According to TASK, V_Si near the SiO2/Si(111) interface (4.7 Å into the Si from interface 2, at a site bonded to 4 Si) (remark: one site in one model; one charge is only metastable; a nearby site is lower; a lower state of another sort isn't counted; includes a wider rearrangement of the stack; its rebonding leaves an atom further out short of a bond; not converged with the cell's size; the same calculation in HSE06 missed its lab check) has an ε(+2/+1) − E_VBM, Si of -0.73 eV.